Computed values

An O atom (bonded to 1 In, 1 Ga and 1 Zn; 3.22 Å from the defect) at an O vacancy holding one H (charge +1; as H on metal; the missing O was bonded to 2 In and 1 Zn; nearest metals Zn at 1.9 Å, In at 2.1 Å, In at 2.3 Å, Ga at 3.2 Å and Ga at 3.3 Å) in amorphous InGaZnO4 (cooled at 270 K/ps) was studied in r²SCAN (remark: not checked against measurements; a learned potential made the glass; without the cell's charged background, about 0.2 eV higher per unit of positive charge; with the core hole its sign may differ), where its O 1s binding energy shift in the initial-state approximation, relative to the O mean in the pristine film equals -0.29 eV and its initial-state ΔBE(O 1s) vs. the same atom without the defect equals 0.08 eV.
Within HSE, C on N's site next to a vacancy of N in wurtzite AlN (P63mc) (charge +1, spin 1/2, about Cs symmetry) is found to have a net unpaired spin on all aluminum atoms combined of 0.66 electrons, a net unpaired spin on all carbon atoms combined of 0.12 electrons and a net unpaired spin on all nitrogen atoms combined of 0.23 electrons.
Within ωB97M-V//ωB97X-D3(BJ), electron-impact ion-pair formation from gas-phase SiHFCl2 giving SiFCl2⁺ and H⁻ (remark: not checked against measurements) is found to have a minimum energy thermochemically required for the reaction at 0 K of 11.32 eV.
HfO2(-111) in the monoclinic phase, hydroxylated, with 2.3 atop and 2.3 bridge-site OH per nm² and 0.8 OH per nm² exchanged for F (cell area 1.31 nm²) was studied in r2SCAN+rVV10, where its q_F from Bader charge analysis, averaged over added F with 1 Hf in the first coordination shell equals -0.74 e and its d_F-Hf (avg.), added F bound to 1 Hf equals 1.948 angstrom.
Within HSE, Sb on Al's site in α-Al2O3 (R-3c) (remark: a charge may not be stable; the host's gap may be too narrow) is found to have a (0/−) defect level above the top of the valence band of 6.81 eV, a (0/−) defect level below the bottom of the conduction band of 1.30 eV, a (−/2−) defect level above the top of the valence band of 6.90 eV and a (−/2−) defect level below the bottom of the conduction band of 1.21 eV.
C replacing B next to a vacant N site in a free-standing h-BN monolayer was studied in r2SCAN+rVV10, where its stable charge state at midgap Fermi level equals 0.00 e.
Within GGA-PBEsol, Mg/Nb co-substituted wurtzite GaN with cation-site fractions of 16.7% Mg and 8.33% Nb (zero pressure, single Ga36Mg8Nb4N48 SQS realization, uniform (no nucleation or domain walls) switching through the layered hexagonal structure) (remark: the same calculation in r2SCAN+rVV10 missed its lab check; real films switch at far lower fields) is found to have an intrinsic coercive field from max. dE/dP along the path, forward switching of 29.9 MV/cm and an ideal coercive field from the steepest point of the switching energy profile, backward of 28.3 MV/cm.
an N vacancy near the interface of SiO2 on Si3N4 (6.2 Å into the amorphous Si3N4 from interface 2, at a site bonded to 3 Si) was studied in TASK (remark: one site in one model; the same calculation in HSE06 missed its lab check), where its U_eff (q = -1) equals 0.15 eV and its U_eff (q = -2) equals 0.14 eV.
An O atom (bonded to 1 Ga and 2 Zn; 3.11 Å from the defect) at interstitial H (charge -1; as a hydroxyl; nearest metals Zn at 2.5 Å, Zn at 2.6 Å, Zn at 2.7 Å, Zn at 3.0 Å and Zn at 3.0 Å) in amorphous Ga-Zn oxide (Ga:Zn = 1:5) was studied in r²SCAN (remark: not checked against measurements; a learned potential made the glass; it may ionize in a larger cell; metals trap two of the electrons, and in HSE06 such forms are almost never as stable as charge +1; without the cell's charged background, about 0.2 eV higher per unit of positive charge; with the core hole its sign may differ), where its O 1s binding energy shift in the initial-state approximation, relative to the O mean in the pristine film equals -0.55 eV and its initial-state ΔBE(O 1s) vs. the same atom without the defect equals 0.03 eV.
Within RPBE, Sn substituting for Ni at the Σ3 (112)[1-10] symmetric tilt grain boundary in NiAl with the CsCl structure (solute concentration at the boundary of 1 atom/0.80 nm²) (remark: not checked against measurements) is found to have a ΔW_sep per solute atom (Rice-Wang), solute at the most stable site of either fracture surface, negative for embrittlement of -3.28 eV.
gaseous InMe(dmp) (name: (3-dimethylaminopropyl)(methyl)indium) was studied in ωB97M-V//ωB97X-D3(BJ), where its energy of the relaxed cation relative to the cation at the neutral geometry equals -1.06 eV and its anion relaxation energy (E_relaxed − E_neutral geometry) equals -0.46 eV.
an adlayer of NO on Ni(111) (0.85 nm² cell) was studied in rev-vdW-DF2 (remark: a forced packing, past saturation), where its Φ at 16.5 adsorbates per nm² equals 6.57 eV and its q_Bader per adsorbate (average, 16.5 nm⁻²) equals -0.41 e.
An O atom (bonded to 1 In and 2 Zn; to 1 In and 3 Zn without the defect; 3.71 Å from the defect) at interstitial H (charge -1; as a hydroxyl; nearest metals Ga at 2.5 Å, In at 2.5 Å, In at 2.6 Å, In at 2.7 Å and Zn at 2.8 Å) in amorphous In-Ga-Zn-O (In:Ga:Zn = 1:1:4) was studied in r²SCAN (remark: such values missed their lab check; a learned potential made the glass; it may ionize in a larger cell; metals trap two of the electrons, and in HSE06 such forms are almost never as stable as charge +1; includes a lasting rearrangement of the glass), where its C_Q(¹⁷O) equals 3.00 MHz and its asymmetry parameter η of the electric field gradient tensor equals 0.37.
Within RPBE, normal Hf-O bond near the interface of a-HfO2 on a-In2O3 (2.0 Å into the amorphous HfO2 from interface 1, total charge 0, reaction: among the atoms of Hf-O + HF, a step that breaks O-H and forms O-H) (remark: one path at one site in one model; not checked against measurements) is found to have a reaction energy of 0.37 eV.
The added Ni atom (originally bonded to 4 Cl) carrying 2 acac (the surface has 2 Cl fewer) on NiCl2(10-14) + 1 NiCl2 unit (cell area 1.44 nm²) was studied in r2SCAN+rVV10, where its atoms-in-molecules (AIM) Bader charge of Ni equals 1.29 e, its combined Bader charge of the ligands equals -1.25 e, its distance the Ni atom is displaced outwards equals 0.61 angstrom, its shortest Ni–surface bond length equals 2.32 angstrom and its number of unbroken bonds between the Ni atom and the surface equals 1.
tetragonal (P42/nmc) HfO2 with Ca on 6.25% of the cation sites and compensating vacancies on 3.12% of the O sites (clamped to the polar phase's (111) plane at -2% biaxial strain, in its own lowest orientation, one quasi-random Hf30Ca2O62 cell) was studied in GGA-PBEsol (remark: the same calculation in r2SCAN+rVV10 missed its lab check; the tetragonal cell is distorted, and is tetragonal only on average), where its orientationally averaged static dielectric constant, clamped cell equals 23.5, its clamped static out-of-plane κ for a fourfold axis about 55° to the film normal equals 25.7, its smallest principal static relative permittivity, strain-clamped equals 21.4, its middle eigenvalue of the static dielectric tensor at fixed strain equals 23.0 and its highest principal component of the static clamped-strain permittivity equals 26.0.
the dissociation of gas-phase V(NH2)⁻ into V and NH2⁻ was studied in ωB97M-V//ωB97X-D3(BJ) (remark: not checked against measurements; a ground state's spin is unsure), where its energy change on dissociation at 0 K equals 3.27 eV.
As substituting for Si at the (211) twin boundary in C11b WSi2 (solute concentration at the boundary of 1 atom/0.85 nm²) was studied in GGA-PBEsol (remark: not checked against measurements), where its ΔW_sep per solute atom (Rice-Wang), solute at the most stable site of either fracture surface, negative for embrittlement equals -1.24 eV.
A Ga atom (bonded to 4 O; 3.60 Å from the defect) at interstitial H (charge -1; as H on metal; nearest metals Zn at 1.7 Å, In at 1.9 Å, Ga at 2.9 Å, Zn at 3.4 Å and Zn at 3.5 Å) in amorphous In-Ga-Zn oxide (In:Ga:Zn = 1:1:2) was studied in LAK on r2SCAN geometries (remark: such values missed their lab check; a learned potential made the glass; usually not the lowest form at this charge; the sign means little, as η is near 1), where its ⁷¹Ga NMR quadrupolar coupling parameter C_Q equals 10.1 MHz.
Zn/Zr co-substituted wurtzite GaN with cation-site fractions of 12.5% Zn and 12.5% Zr (0 GPa, Ga36Zn6Zr6N48 quasirandom supercell, single configuration) was studied in GGA-PBEsol (remark: not checked against measurements), where its ε⊥^S (static, E ⊥ c) equals 11.53 and its clamped static relative permittivity along the c axis equals 15.54.
SiO2 (P3121) (α-quartz structure) was studied in r²SCAN (remark: on a k-mesh that may miss the band edges), where its theoretical electronic band gap equals 6.62 eV. In experiments on SiO2 (quartz, P3121), the band gap is 9.0 eV (approximate).
The removal of one surface atom as Mo(g) on molybdenum (110) surface, bare before adsorption, with 3.6 × 10¹⁴ F atoms/cm² adsorbed (cell area 0.84 nm²) was studied in r2SCAN+rVV10 (remark: not checked against measurements; an upper bound), where its removal energy at the easiest site found, with any ligands taken from the surface equals 7.10 eV.
Within RPBE//rev-vdW-DF2, the reaction Rh(acac)3(g) + 7/2 CH3CH(CH3)OH(g) → Rh(s) + Hacac(g) + 7/2 CH3C(CH3)O(g) + 4 CH3CHO(g) + C2H4(g) (Hacac: acetylacetone (enol), acac: acetylacetonate) (remark: this method missed its lab check, putting depositions too far uphill) is found to have a reaction energy without zero-point or thermal corrections of 1.77 eV, a Gibbs free energy of reaction at 200 °C and 1 bar partial pressure of each gas of -3.42 eV, a Gibbs free energy of reaction at 300 °C and 1 bar partial pressure of each gas of -4.37 eV and a Gibbs free energy of reaction at 400 °C and 1 bar partial pressure of each gas of -5.30 eV.
Within r²SCAN, a scandium vacancy in Al2Sc (#227) (remark: not checked against measurements) is found to have an activation volume for migration of 3.9 Å3, a ν0 (Vineyard) of 2.9 THz and a magnitude of the unstable-mode frequency at the saddle point of 2.9 THz.
Within rev-vdW-DF2 on r2SCAN+rVV10 geometries, the reaction Si-CH3 + H2 → Si-H + CH4 of one molecule with one Si-CH3 bond in organosilicate glass (SiCOH) with CH3/Si = 1 (Si22C22O33H66 model) (avg. over 3 typical bond sites) (remark: the same calculation in r2SCAN+rVV10 missed its lab check on reaction energies; the glass is a bond-switching model) is found to have an E_products − E_reactants (free molecule and empty glass as reactants, byproduct removed to the gas phase) of -0.03 eV.
Within HSE, Cl-site O in free-standing BiOCl single layer (remark: the same atoms are lower as another defect; such values missed their lab check) is found to have a (2+/+) defect level above the top of the valence band of 0.70 eV, a (2+/+) defect level below the bottom of the conduction band of 3.07 eV, a vacuum-aligned ε(+2/+1) of -7.48 eV, a (+/0) defect level above the top of the valence band of 0.90 eV, a (+/0) defect level below the bottom of the conduction band of 2.87 eV and a vacuum-aligned ε(+1/0) of -7.28 eV.
TaCl5 adsorbed on amorphous Si3N4 with 4.3 NH2 and 4.3 NH per nm² (undissociated, 0.86 molecules/nm²) was studied in r2SCAN+rVV10 (remark: one small patch, and a learned potential made the glass; the surface is metastable, as it has a lower form; a bond of the surface opens), where its substrate deformation energy E_def,sub equals 2.33 eV, its deformation energy of the adsorbate equals 1.27 eV, its interaction energy of the strained adsorbate and surface in the distortion/interaction analysis equals -5.59 eV, its dispersion component of the adsorption energy from the nonlocal correlation functional equals -0.60 eV, its change in zero-point vibrational energy on adsorption equals 0.01 eV and its highest harmonic vibrational frequency of the adsorbate equals 368 cm-1.
Sc substituting for In at the (111) coherent twin boundary in indium(III) arsenide (#216) (rotation-type twin, total supercell charge 0) was studied in PBEsol on r2SCAN geometries (remark: not checked against measurements), where its segregation energy at the site closest to the fault plane (negative = bound) equals -0.050 eV.
A C atom (bonded to 2 H and 2 C) of intact adsorbed (2,4-dimethylpentadienyl)(ethylcyclopentadienyl)ruthenium on (2×2)-O/Ru(0001) (0.25 ML, hcp hollow) (θ = 0.99 nm⁻²) was studied in r2SCAN on r2SCAN+rVV10 geometries, where its ground-state Bader charge of C equals 0.04 e.
the gas-phase dissociative ionization e⁻ + GeCl2(thf) → GeCl(thf)⁺ + Cl + 2 e⁻ (thf: tetrahydrofuran) was studied in B2GP-PLYP-D3(BJ)//ωB97X-D3(BJ) (remark: not checked against measurements), where its minimum energy thermochemically required for the reaction at 0 K equals 9.96 eV.
The reaction C2H2(g) → C2H2* (addition to dangling bonds; one C atom bonds to each site) at two neighbouring rebonded atoms at a step's foot (bare Si and bare Si) on otherwise H-covered Si(001)-2×1 with rebonded SB steps (4.73 nm² cell) was studied in HSE06-D3(BJ)//r2SCAN+rVV10 (remark: r2SCAN+rVV10 missed its lab check on barriers; a barrierless path may exist), where its activation barrier relative to the adsorbed state equals 0.06 eV, its transition-state energy relative to the separated reactants equals -0.94 eV, its reverse activation energy equals 2.47 eV and its maximum uphill energy along the reaction pathway, from any state to any later one equals 0.06 eV.
Within r²SCAN, an O atom (bonded to 3 In; to 3 In and 1 Zn without the defect; 3.31 Å from the defect) at interstitial H (charge -1; as a hydroxyl; nearest metals Zn at 2.5 Å, In at 2.7 Å, Zn at 2.7 Å, In at 3.0 Å and Ga at 3.1 Å) in amorphous In-Ga-Zn oxide (In:Ga:Zn = 2:2:1) (remark: not checked against measurements; a learned potential made the glass; metals trap two of the electrons, and in HSE06 such forms are almost never as stable as charge +1; without the cell's charged background, about 0.2 eV higher per unit of positive charge; with the core hole its sign may differ) is found to have an O 1s binding energy shift in the initial-state approximation, relative to the O mean in the pristine film of -0.41 eV and an initial-state ΔBE(O 1s) vs. the same atom without the defect of 0.16 eV.